Simulation summary

## Ti2In2O7 (No. 12)
MACE-MPA-0 (machine-learned potential) results
softest optical mode frequency at q = 0 (negative if unstable): 105.3 cm-1

## NiAg2Sr2O2Se2 (No. 139)
CHGNet 0.3.0 (machine-learned potential) results
softest optical mode frequency at q = 0 (negative if unstable): 34.76 cm-1

## Ag3Ba2Se2S2 (No. 139)
DFT (PBEsol) results
softest optical mode frequency at q = 0 (negative if unstable): -49.18 cm-1

## CuNiCo2 (No. 156)
r2SCAN meta-GGA results
softest optical mode frequency at q = 0 (negative if unstable): 90.46 cm-1

## Ti2N (P-31m)
MACE-MPA-0 (machine-learned potential) results
softest optical mode frequency at q = 0 (negative if unstable): 158.1 cm-1

## InCu2SeS2 (No. 9)
PET-OMAD-S (machine-learned potential) results
softest optical mode frequency at q = 0 (negative if unstable): 50.71 cm-1

## Ni5Ga2Sb (I4/mmm)
DFT (PBEsol) results
softest optical mode frequency at q = 0 (negative if unstable): 111.8 cm-1

## NiPd5 (No. 123)
EAM (force field) results
softest optical mode frequency at q = 0 (negative if unstable): 69.83 cm-1

## NaBH3 (P-1)
DFT (PBEsol) results
softest optical mode frequency at q = 0 (negative if unstable): 82.38 cm-1

## Al5Ni3Ru2 (No. 65)
DFT (PBEsol) results
softest optical mode frequency at q = 0 (negative if unstable): 95.53 cm-1

## Zr4NbN4 (I4/m)
DFT (PBEsol) results
softest optical mode frequency at q = 0 (negative if unstable): 177.9 cm-1

## TiHfC2 (No. 59)
PET-OMAD-S (machine-learned potential) results
softest optical mode frequency at q = 0 (negative if unstable): 141.9 cm-1